First-principles data

r²SCAN+rVV10 predicts that rhombohedral Mo₂Ta₂O₁₁ in R3̄m has a formation energy of -2.56 eV/atom.
r²SCAN+rVV10 predicts that a (101)-oriented monoclinic SnHgS surface in P2₁/m has a surface energy of 0.24 J/m2.
r²SCAN+rVV10 gives rhombohedral ThLaC in R3m a density of 8.03 g/cm³, an energy above competing phases of 42 meV/atom, a cohesive energy of 6.35 eV/atom and a states at Fermi level of 0.62 per eV per atom.
r²SCAN predicts that monoclinic Bi₄HgAu₅Cs₅ in C2/m has a calculated band gap of 0.96 eV.
r²SCAN predicts that orthorhombic MgB₇ in Imma has a density of 2.64 g/cm³, an energy above competing phases of -30 meV/atom and a cohesive energy of 5.79 eV/atom. In the lab, it shows a density of 2.59 g/cm³ (MgAlB14 type, powder).
r²SCAN+rVV10 gives triclinic NbZrBaSe₅ in P1̄ (remark: the magnetic order is undecided) a largest atomic moment of 0.54 μB, a magnetisation of 0.00 T, a size of the spin polarisation at Fermi level of 0.00 % and a lead of parallel spins over the best other order of -2 meV per magnetic atom.
diffusion Monte Carlo on cohesion (with LDA's fixed nodes) gives Si2O3F2 in P321 a cohesive energy by diffusion Monte Carlo of 6.01 eV per atom.
r²SCAN+U predicts that LiV3O4 in P4122 has a spin polarisation of a current along its best direction of 0.00 %, a largest altermagnetic splitting of 0.00 eV, a mean altermagnetic splitting of 0.000 eV and a lead of the best altermagnetic order over the best other of -6.1 meV per magnetic atom.